Calculated properties

compound  space group  theory  formation enthalpy [eV per atom]  lab value
Na1 O4 Ti1 Y1  Pnma, No. 62  DFT-r2SCAN  -3.26  -
Ba1 O6 Pb1 Ti2  Pmm2, No. 25  DFT-r2SCAN  -2.98  -
Pt1 Te2  P$\bar{3}$m1, No. 164  r2SCAN+D4  -0.43  formation enthalpy = -14 kcal/mol (298 K)
Bi1 Br4 O4 Y3  Pmm2, No. 25  DFT-r2SCAN  -2.74  -
Al10 C10 Ho3 Rb1  P$\bar{3}$m1, No. 164  DFT-r2SCAN  -0.37  -
Ir4Hg2B3  Amm2  r2SCAN+rVV10  -0.10  -
Cl2 In1 O2 Tl1  P2/c, No. 13  r2SCAN+rVV10  -1.30  -
Ca2 Nb1 Sb2 Zr1  P$\bar{4}$m2, No. 115  DFT-r2SCAN  -0.80  -
Ir1 Zn1  Pm$\bar{3}$m, No. 221  DFT-r2SCAN  -0.17  -
Hf1 Zn1  Pm$\bar{3}$m, No. 221  DFT-r2SCAN  -0.23  -
Bi1 Ge1 Sc1 Te4  C2/m, No. 12  r2SCAN+rVV10  -0.60  -
B4 Os3 W1  Fmm2, No. 42  DFT-r2SCAN  -0.23  -
CeNiGa2  Cmmm  BEEF-vdW  -0.58  -
ordered W$_{0.25}$Mo$_{1.75}$N$_3$  Cm, No. 8  DFT-r2SCAN  -0.50  -
ordered K$_{0.5}$Na$_{1.5}$O  Pn$\bar{3}$m, No. 224  DFT-r2SCAN  -1.22  -
B1 Cd1 F10 Ta1  P2$_1$/c, No. 14  DFT-r2SCAN  -3.16  -
B2 Ba1 Rh2  I4/mmm, No. 139  DFT-PBE  -0.49  -
H2 K1 O4 V1  P2$_1$2$_1$2$_1$, No. 19  DFT-r2SCAN  -1.95  -
Be1 Li2 O2  I$\bar{4}$2d, No. 122  DFT-r2SCAN  -2.31  -
B6 O18 Sc1 Sr6 Y1  R$\bar{3}$, No. 148  DFT-r2SCAN  -3.19  -
Pt5In12  Cmmm  DFT-PBE  -0.40  -
1T-TiTe$_2$  -  r2SCAN+D4  -0.83  formation enthalpy = -50.9 kcal/mol
Br2 O2 Tl1 Y1  Pmmn, No. 59  r2SCAN+rVV10  -1.93  -
Pb5 Sn4 Te10  C2/m, No. 12  DFT-r2SCAN  -0.35  -
Cl6 Cu2 Hf1  P$\bar{3}$, No. 147  rev-vdW-DF2  -1.34  -
Au1 Hf2  I4/mmm, No. 139  DFT-r2SCAN  -0.46  -
Cu2 Se4 Si1 Zn1  Pnma, No. 62  r2SCAN+rVV10  -0.45  -
B2 F2 H10 Sr3  C2/m, No. 12  DFT-r2SCAN  -1.14  -
Hg2 Mo2 O7  P2/c, No. 13  DFT-r2SCAN  -1.63  -
Ba2 Br3 Cl2 Cs1  P2$_1$/c, No. 14  r2SCAN+rVV10  -2.60  -
La1 N2 Th1  R$\bar{3}$m, No. 166  DFT-r2SCAN  -1.70  -
Au1 Ni1 Sb2  P$\bar{3}$m1, No. 164  DFT-r2SCAN  -0.14  -